Calculated properties

Pca2₁ Hf<sub>0.5</sub>Zr<sub>0.5</sub>O<sub>2</sub> with 6.25% La on cation sites, compensated by vacancies on 1.56% of O sites, clamped to the polar phase's (111) plane at -1% biaxial strain, in its own lowest orientation, one quasi-random Hf15Zr15La2O63 cell / r2SCAN+rVV10 / mean Bader charge of La: 2.14 e / mean Bader charge of Hf: 2.72 e / mean Bader charge of Zr: 2.68 e / mean Bader charge of O: -1.35 e